Computed values

formula; symmetry; system; theory; remark; result
h-boron nitride; P6₃/mmc; C on the N site paired with O on the N site, at the measured lattice, charge +1, spin 1/2, about Cs symmetry, nucleus: C with 3 B at 1.49 to 1.52 Å, part of the defect and with the most spin; DD-PBE0 on HSE06 geometries; -; "isotropic ¹³C hyperfine coupling a 29.6 MHz; axial ¹³C hyperfine coupling b (A∥ = a + 2b) 54.4 MHz; net spin on the atom (in its Voronoi cell) 0.603 electrons"
clean β-Si₃N₄(0001) slab; -; "C atom (in C5H7O2; bonded to O and 2 C, and to N of the surface; one of 2 alike) of reacted acetylacetone (enol) (split into C5H7O2 (on N and Si) and H (on N)), coverage 0.67 per nm²"; r²SCAN ΔSCF on r²SCAN+rVV10 geometries; "not checked against measurements; the surface is metastable, as it has a lower form; other products may be lower"; "core-level C 1s binding-energy shift (relative to C bonded to O and 2 C in gaseous Hacac, C-O 1.25 Å, C-C 1.43 to 1.50 Å) 0.26 eV; initial-state part of the C 1s shift (relative to C bonded to O and 2 C in gaseous Hacac, C-O 1.25 Å, C-C 1.43 to 1.50 Å) 1.72 eV; final-state (screening) part of the C 1s shift (relative to C bonded to O and 2 C in gaseous Hacac, C-O 1.25 Å, C-C 1.43 to 1.50 Å) -1.46 eV"
isolated (101̄0)-oriented La₂O₃ film with 4 cation layers, taken from the hexagonal P-3m1 structure; -; indexed on a 3.9 × 3.9 × 6.1 Å cell, 2×1 cell, with 2 HF taken up on each face per 48 Å² cell; HSE06 on r²SCAN+rVV10 geometries; "not checked against measurements; sensitive to the arrangement of H; the k-mesh can miss a band edge"; "ionisation energy (mean of both faces) 6.64 eV; electron affinity (mean of both faces) 1.35 eV; calculated band gap (counting any surface states) 5.28 eV"
dried amorphous SiO2, with strained, exposed Si and 1.4 free OH per nm²; -; "N atom (bonded to 2 C and Zr, and to Si of the surface; one of 2 alike) of intact adsorbed ZrCp(NMe2)3, coverage 0.69 per nm²"; PBEsol ΔSCF on r²SCAN+rVV10 geometries; "not checked against measurements; one small patch, and a learned potential made the glass; the surface is metastable, as it has a lower form; partly dissociated, with a bond stretched by over 18%; at best metastable, as a reacted form is lower"; core-level N 1s binding-energy shift (relative to N bonded to 2 C and Zr in gaseous ZrCp(NMe2)3, a mean over 3 such atoms) 2.16 eV
wurtzite AlN; P63mc; Hf on Al's site, charge -1, spin 1, about Cs symmetry, nucleus: Al with 4 N at 1.84 to 1.91 Å, 5.25 Å from the atom with the most spin; DD-PBE0 on HSE06 geometries; "the ground state is unsure; the isotropic part lacks core polarization"; "isotropic ²⁷Al hyperfine coupling a 33.0 MHz; axial ²⁷Al hyperfine coupling b (A∥ = a + 2b) 1.48 MHz"
hawleyite (cadmium(II) sulfide); -; Au at an interstitial site, in the growth that favours it most, with chemical potentials relative to the elements of 0 eV for Au; r²SCAN with HSE06 band edges; "a lower state may be missing; the defect may not keep this charge in a larger cell; not checked against measurements"; formation energy with Fermi level at valence band top (charge +2) 0.69 eV
clean Ir(111); -; ordered monolayer of the thiol C12H23F3S (R-SH → RS* + ½ H2, R = 12,12,12-trifluorododecyl), 4.49 molecules per nm², 2 per cell; rev-vdW-DF2; -; "number of gauche bonds in the tails 0 per cell; mean number of bonds to the surface 2.5 per molecule; mean bond length from the molecule's S to the surface's Ir 2.47 Å"
Pd2Si; P-62m; Fe2P-type structure, in shear on (0001) along [-12-10], other stresses relaxed; PBEsol; the same calculation in r2SCAN missed its lab check; ideal shear strength (first peak of the true stress) 11.4 GPa
Hf-doped Mo(100) (one substitutional dopant, site 3.0 Å below the surface); -; -; RPBE on rescaled rev-vdW-DF2 geometries; the same calculation in rev-vdW-DF2 missed its lab check on pure metals; "substitution energy (Hf taken from solid Hf, Mo returned to solid Mo) -0.40 eV; segregation energy (from the like site 4.6 Å deep, negative if this site is favored) -0.40 eV"
amorphous In-Ga-Zn oxide (In:Ga:Zn = 3:1:1); -; Zn atom (bonded to 5 O at 2.03 to 2.22 Å), defect-free, quenched sample 6; r2SCAN; "such values missed their lab check; a learned potential made the glass"; "quadrupole coupling C_Q of ⁶⁷Zn 16.2 MHz; field-gradient asymmetry η 0.27"
Ru(PF₃)* ⟶ Ru* + PF₃* dissociation on the mixed Al/Ru-terminated (110) facet of RuAl; -; -; optB88-vdW//rev-vdW-DF2; this method puts whole depositions too far uphill; reaction energy (each species adsorbed separately) -0.55 eV
bare Co(0001); -; "C atom (bonded to H and 2 C, and to 3 Co of the surface; one of 2 alike) of intact adsorbed Mo(C6H6)2, coverage 1.19 per nm²"; r²SCAN ΔSCF on r²SCAN+rVV10 geometries; "not checked against measurements; partly dissociated, with a bond stretched by over 18%"; "core-level C 1s binding-energy shift (relative to C bonded to H, 2 C and Mo in gaseous Mo(C6H6)2, after adding the adsorbate-free surface's work function) -0.33 eV; initial-state part of the C 1s shift (relative to C bonded to H, 2 C and Mo in gaseous Mo(C6H6)2, after adding the adsorbate-free surface's work function) 2.17 eV; final-state (screening) part of the C 1s shift (relative to C bonded to H, 2 C and Mo in gaseous Mo(C6H6)2, after adding the adsorbate-free surface's work function) -2.50 eV"
arsenic vacancy with 2 added fluorine atoms near the interface of Al₂O₃ on As-terminated In₀.₅Ga₀.₅As(001); -; 1.1 Å into the In0.5Ga0.5As from interface 1, the upper As-terminated (001) face of In0.5Ga0.5As against Al2O3; r2SCAN; "one site in one model; not checked against measurements"; "binding energy (positive if bound) relative to 2 separate atoms of interstitial F 8.6 Å into the In0.5Ga0.5As (Fermi level at the VBM of In0.5Ga0.5As) 5.05 eV; binding energy (positive if bound) relative to 2 separate atoms of interstitial F 8.6 Å into the In0.5Ga0.5As (Fermi level at mid-gap of In0.5Ga0.5As) 4.86 eV; binding energy (positive if bound) relative to 2 separate atoms of interstitial F 8.6 Å into the In0.5Ga0.5As (Fermi level at the CBM of In0.5Ga0.5As) 4.66 eV"
ruthenium oxide; P4₂/mnm; N diffusing interstitially, at rest N takes a site of O and pushes that atom out; r²SCAN+rVV10 on rescaled r²SCAN geometries; "not checked against measurements; run without spin, though r2SCAN would give the crystal moments"; "migration barrier for diffusion in three dimensions (without zero-point energy) 1.37 eV; migration barrier for diffusion in three dimensions (with zero-point energy from r2SCAN) 1.33 eV"
an extra He atom in amorphous Ti37Al27C36; -; in one cell, at the highest saddle of the easiest endless path, with nearby atoms Ti 1.82, Al 2.17, Al 2.36 Å away; r2SCAN; a learned potential made the glass; "Bader charge of He -0.17 e; rough partial volume of He 9.1 Å³; largest displacement of a host atom (one of Al) 0.39 Å"
a-InGaZnO₄ with 6.9 surface OH sites per nm²; -; "band of the Zn-C stretch of CH2 bonded to C and Zn (mixed with the Ga-O stretch of O bonded to Ga, In and Zn; one mode per cell) at the reacting site after the step O-H* + ZnEt2 → O-ZnEt* + C2H6, 1.2 nm² cell"; r²SCAN+rVV10; "one small patch, and a learned potential made the glass; the product may have lower forms"; mean length of the stretching bonds 1.928 Å
4H-SiC; P63mc; C on Si's site next to Ga on Si's site, 4H polytype, charge 0, spin 1/2, on the hexagonal site of Si and the quasi-cubic site of Si, about Cs symmetry, nucleus: C with 4 Si at 1.88 to 1.89 Å, 2.97 Å from the atom with the most spin, mean of 2 alike; PBEsol on HSE06 geometries; -; "isotropic ¹³C hyperfine coupling a 4.92 MHz; axial ¹³C hyperfine coupling b (A∥ = a + 2b) 5.57 MHz; net spin on the atom (in its Voronoi cell) 0.051 electrons"
the aqueous conversion of [Ce(C2H3O2)3(H2O)4] (distorted tricapped trigonal prismatic, doublet, ligand bound by 5 carboxyl O) to [Ce(C2H3O2)3(H2O)5] (square antiprismatic, doublet, ligand bound by 3 carboxyl O); -; "balanced by liquid water; ligand, in any protonation state: acetate"; r²SCAN-D4/SMD//B3LYP-D4 with no outer waters; "not checked against measurements; Ce's f orbital was held fixed, which can move it by several kJ/mol"; standard Gibbs energy change at 25 °C 6.5 kJ/mol
initially bare ZrN(100), after adsorbing 9.5 H per nm²; -; removal of one surface atom as NH3(g), 0.84 nm² cell; RPBE//r²SCAN+rVV10; "not checked against measurements; an upper bound"; removal energy (at the easiest site found, with any ligands taken from the surface) 1.76 eV
gallium(III) nitride; -; Zn on the Ga site paired with Be at an interstitial site, charge +1, Cs symmetry, atom: the defect's Be, with 3 N, 1 Zn and 3 Ga as neighbours; r2SCAN; -; "single-atom (Einstein) wavenumber (stiffest axis, with all other atoms held) 785 cm-1; single-atom (Einstein) wavenumber (middle axis, with all other atoms held) 650 cm-1; single-atom (Einstein) wavenumber (softest axis, with all other atoms held) 484 cm-1"
gaseous AlCl; -; name: aluminium monochloride; binary-encounter-Bethe (BEB) theory on G0W0 levels//ωB97X-D3(BJ); this method missed its lab check; peak total electron-impact ionization cross section 7.20 Å²
BF3 adsorbed on hydroxylated bixbyite In2O3(111), with 3.4 bridging OH per nm²; -; coverage 0.56 per nm², intact; r²SCAN+rVV10; not checked against measurements; adsorption energy (negative if bound) -2.23 eV
tetragonal SrTiO3; I4/mcm; Ir on Ti's site, charge +2, spin 3/2, about C1 symmetry, nucleus: O with 1 Ir at 1.91 Å, 1 Ti at 2.08 Å and 2 Sr at 2.68 to 2.77 Å, 1.91 Å from the atom with the most spin, mean of 2 alike; DD-PBE0 on HSE06 geometries; some of the distortion may be the host's own; "isotropic ¹⁷O hyperfine coupling a -3.51 MHz; axial ¹⁷O hyperfine coupling b (A∥ = a + 2b) 5.37 MHz; quadrupole coupling eQVzz/h of ¹⁷O -5.08 MHz; net spin on the atom (in its Voronoi cell) 0.194 electrons"
Pt adatom on single-layer 1T-ZrS₂; -; -; rev-vdW-DF2; the same calculation in r2SCAN+rVV10 missed its lab check on barriers; hopping diffusion barrier in the easiest direction 0.623 eV
rutile titania; -; vanadium on the Ti site, charge 0, spin 1/2, about C2v symmetry, nucleus: V with 6 O at 1.73 to 2.16 Å, part of the defect and with the most spin; DD-PBE0 on HSE06 geometries; "transition-metal guests' couplings missed their lab check; its structure isn't quite that of the measured centre; the orbital term is left out, and may be large"; "isotropic ⁵¹V hyperfine coupling a -103 MHz; axial ⁵¹V hyperfine coupling b (A∥ = a + 2b) -104 MHz"
dimolybdenum nitride; I4₁/amd; freestanding (001) thin film (t = 1.19 nm), 18 atomic layers; r2SCAN; not checked against measurements; "excess energy over the bulk crystal (0 K) 0.230 eV/atom; excess energy per nominal surface area (0 K) 1.83 J/m²"
gaseous TiPh(OMe)3; -; name: trimethoxo(phenyl)titanium; ωB97M-V//ωB97X-D3(BJ); -; change in the cation's energy on relaxing from the neutral's geometry -0.57 eV
silicon; Fd3̄m; interstitial Ta at the perfect screw dislocation, Burgers vector 1/2⟨110⟩, line along ⟨110⟩, core structure: glide set, reconstructed with a double period, one defect per 15.4 Å of line; HSE06 on r²SCAN geometries; the same calculation in r2SCAN missed its lab check; "binding energy to the dislocation (positive if they attract, Fermi level 0.22 eV above the valence band) 1.04 eV; binding energy to the dislocation (positive if they attract, Fermi level 0.95 eV above the valence band) 1.57 eV"
amorphous GaZnO_x (Ga/Zn = 1/5); -; "O atom (neighbours Ga at 1.86 Å (which has 4 O), Zn at 1.96 Å (4 O), Zn at 2.04 Å (4 O), Zn at 2.05 Å (2 O); 2.43 Å from the defect) at an O vacancy with one H 2.6 Å away (charge -1; as H on metal; the missing O was bonded to 1 Ga and 2 Zn; the metals nearest to the vacant site are Zn at 1.4 Å, Zn at 1.5 Å, Zn at 1.8 Å, Ga at 2.5 Å and Zn at 2.9 Å)"; HSE06 on r²SCAN geometries; "such values missed their lab check; a learned potential made the glass; it may ionize in a larger cell; metals trap two of the electrons, and in HSE06 such forms are almost never as stable as charge +1"; "quadrupole coupling C_Q of ¹⁷O -2.71 MHz; field-gradient asymmetry η 0.44"
the gas-phase ligand exchange Rh(CH2CHCH2)(CO)2 + SiCl(CH3)3 → RhCl(CO)2 + Si(CH2CHCH2)(CH3)3; -; -; transition-state theory with Eckart tunneling on PW6B95-D3(BJ)//ωB97X-D3(BJ); not checked against measurements; "log10 of the rate constant in cm³ molecule⁻¹ s⁻¹ (100 °C, high-pressure limit) -32.3; log10 of the rate constant in cm³ molecule⁻¹ s⁻¹ (200 °C, high-pressure limit) -28.9; log10 of the rate constant in cm³ molecule⁻¹ s⁻¹ (300 °C, high-pressure limit) -26.7; log10 of the rate constant in cm³ molecule⁻¹ s⁻¹ (400 °C, high-pressure limit) -25.1"
intergranular diffusion of C along the Σ9 (221)[11̄0] symmetric tilt boundary in fcc Ag; -; -; RPBE; the same calculation in r2SCAN missed its lab check; "activation energy including any defect formation (along [1-10]) 0.18 eV; activation energy including any defect formation (along [11-4]) 0.59 eV; activation energy in the easiest direction minus the bulk's -0.53 eV; activation energy in the easiest direction minus the bulk's, plus the segregation energy -0.65 eV"
ordered Hf₀.₅Zr₀.₅O₂; Pc; C on the O site paired with H at an interstitial site, on the O site with 2 Hf + 1 Zr neighbours at a mean 2.11 Å, net spin 1 μB at charge 0 and 0 μB at charge -1, in a metastable form at charge -1; HSE06; "one charge is never the lowest (negative U); the host also self-traps holes; such values missed their lab check"; emission width at 0 K (hole capture at charge -1) 0.49 eV